Simulation summary

Task: estimate the r2SCAN's harmonic phonons result for AlGeO3 (space group P-31m).
Answer: zero-point renormalization of the band gap at fixed lattice parameters (r2SCAN phonons) -466 meV and band gap renormalization at 300 K (fixed lattice, r2SCAN phonons) -553 meV

Task: estimate the r2SCAN's harmonic phonons result for Bi2SiO5 (space group Cmc21).
Answer: zero-point renormalization of the band gap at fixed lattice parameters (r2SCAN phonons) -362 meV and band gap renormalization at 300 K (fixed lattice, r2SCAN phonons) -464 meV

Q: What does r2SCAN's harmonic phonons give for aluminum arsenate (AlAsO₄) (space group I4̄, No. 82)?
A: The zero-point renormalization of the band gap at fixed lattice parameters (r2SCAN phonons) is -852 meV and the band gap renormalization at 300 K (fixed lattice, r2SCAN phonons) is -1195 meV.

Q: What does r2SCAN's harmonic phonons give for BeZnSi₂P₄ (space group I4̄, No. 82)?
A: The zero-point renormalization of the band gap at fixed lattice parameters (r2SCAN phonons) is -85 meV and the band gap renormalization at 300 K (fixed lattice, r2SCAN phonons) is -136 meV.

Q: What does r2SCAN's harmonic phonons give for BeO (space group F-43m)?
A: The zero-point renormalization of the band gap at fixed lattice parameters (r2SCAN phonons) is -699 meV and the band gap renormalization at 300 K (fixed lattice, r2SCAN phonons) is -727 meV.

Q: What does r2SCAN's harmonic phonons give for calcium chromate (CaCrO₄) (space group I4₁/amd, No. 141)?
A: The zero-point renormalization of the band gap at fixed lattice parameters (r2SCAN phonons) is -495 meV and the band gap renormalization at 300 K (fixed lattice, r2SCAN phonons) is -617 meV.

Q: What does r2SCAN's harmonic phonons give for zinc-blende ZnSe (space group F-43m)?
A: The zero-point renormalization of the band gap at fixed lattice parameters (r2SCAN phonons) is -60 meV and the band gap renormalization at 300 K (fixed lattice, r2SCAN phonons) is -140 meV.